Computed values

HSE06+BSE run on scheelite-type SrWO4, uniaxial strain ∥ [110]: +3% finished: lowest direct exciton binding energy = 1.830 eV, E_opt (first bright exciton) = 4.558 eV, n at 589 nm including e–h interaction = 1.934 [measured: unstrained SrWO4 (scheelite, I41/a): refractive index 1.8947 (single crystal, at 589.3 nm, in the basal plane, minimum deviation prism)]
G0W0+BSE run on Cs2TiI3Cl3 in Fmm2 finished: lowest direct exciton binding energy = 1.182 eV, E_opt (first bright exciton) = 2.104 eV
HSE06+BSE run on H6SeSBr2 in R3m, biaxially strained by -0.5% in the (0001) plane finished: lowest direct exciton binding energy = 0.764 eV, E_opt (first bright exciton) = 4.864 eV, n at 589 nm including e–h interaction = 2.249
HSE06+BSE run on RbTaBr6 in R-3m finished: lowest direct exciton binding energy = 1.865 eV, E_opt (first bright exciton) = 1.987 eV
HSE06+BSE run on NaGaW2O8 in P-3m1 finished: lowest direct exciton binding energy = 2.148 eV, E_opt (first bright exciton) = 4.194 eV, strong-absorption edge at α = 10 × 10⁴ cm⁻¹ = 4.664 eV, R(589 nm) = 8.950 %, index of refraction at 589 nm = 1.854
HSE06+BSE run on C7H6N2 in P21, at p = 1.5 GPa finished: lowest direct exciton binding energy = 1.152 eV, E_opt (first bright exciton) = 3.260 eV, n at 589 nm including e–h interaction = 2.011
HSE06+BSE run on LaAgSeSO8 in P3m1 (remark: doubtful) finished: lowest direct exciton binding energy = 1.609 eV, n at 589 nm including e–h interaction = 1.738
HSE06+BSE run on C4H5IN2O in P-1 finished: lowest direct exciton binding energy = 1.738 eV, E_opt (first bright exciton) = 3.894 eV, n at 589 nm including e–h interaction = 1.903
HSE06+BSE run on Ba3In2O6 in I4/mmm, biaxially strained by -2.4% in the (001) plane finished: lowest direct exciton binding energy = 0.494 eV, E_opt (first bright exciton) = 2.519 eV
HSE06+BSE run on SrO2 in Pnma, ε_biax = +1.5% in the (010) plane, all other strains zero finished: lowest direct exciton binding energy = 2.764 eV
HSE06+BSE run on NaTaF6 in P42/mcm, [001]–[110] shear strain: +2.25% finished: lowest direct exciton binding energy = 3.895 eV, E_opt (first bright exciton) = 5.821 eV, n at 589 nm including e–h interaction = 1.528
HSE06+BSE run on SO3 in P21/c finished: lowest direct exciton binding energy = 2.212 eV, E_opt (first bright exciton) = 5.838 eV, n at 589 nm including e–h interaction = 1.702
HSE06+BSE run on KCN in R3m, at p = 10 GPa finished: lowest direct exciton binding energy = 2.222 eV, E_opt (first bright exciton) = 5.179 eV, n at 589 nm including e–h interaction = 1.766 [measured: KCN (cubic, Fm-3m) at ambient pressure: refractive index 1.41 (at 589 nm)]
G0W0+BSE run on HfS2 in P-6m2 finished: lowest direct exciton binding energy = 0.356 eV
HSE06+BSE run on C8H14O4 in P1, biaxially strained by +1% in the (010) plane finished: lowest direct exciton binding energy = 4.101 eV, E_opt (first bright exciton) = 5.880 eV, n at 589 nm including e–h interaction = 1.645
HSE06+BSE run on Ne in P63/mmc, at p = 1.5 GPa finished: lowest direct exciton binding energy = 3.708 eV, E_opt (first bright exciton) = 11.37 eV, n at 589 nm including e–h interaction = 1.185 [measured: Ne (solid) at ambient pressure: exciton binding energy 4.22 eV (n=1 bulk exciton, J=3/2, gap minus n=1 energy)]
HSE06+BSE run on ZnAc2O4 in I4/mmm, biaxially strained by +1% in the (001) plane finished: lowest direct exciton binding energy = 0.367 eV, n at 589 nm including e–h interaction = 2.104
HSE06+BSE run on TiP2O6F2 in P-3, at 1.5 GPa finished: lowest direct exciton binding energy = 1.278 eV, E_opt (first bright exciton) = 3.629 eV, n at 589 nm including e–h interaction = 1.942
G0W0+BSE run on Cs2TlPO4 in Imm2 finished: lowest direct exciton binding energy = 0.960 eV, E_opt (first bright exciton) = 4.566 eV, strong-absorption edge at α = 10 × 10⁴ cm⁻¹ = 4.432 eV, R(589 nm) = 9.046 %, index of refraction at 589 nm = 1.860
G0W0+BSE run on AlOBr in Pmmn finished: lowest direct exciton binding energy = 0.869 eV, E_opt (first bright exciton) = 6.593 eV, n at 589 nm including e–h interaction = 1.873
HSE06+BSE run on C4H9NO4S in Pc finished: lowest direct exciton binding energy = 3.105 eV, n at 589 nm including e–h interaction = 1.689
HSE06+BSE run on C4H4O2 in P21 finished: lowest direct exciton binding energy = 2.977 eV, E_opt (first bright exciton) = 3.479 eV
HSE06+BSE run on YAlCl6 in C2, biaxially strained by +1% in the (001) plane finished: lowest direct exciton binding energy = 1.435 eV, E_opt (first bright exciton) = 4.735 eV, n at 589 nm including e–h interaction = 1.882
G0W0+BSE run on Ca2ScTaO6 in Fm-3m finished: lowest direct exciton binding energy = 0.595 eV, n at 589 nm including e–h interaction = 2.088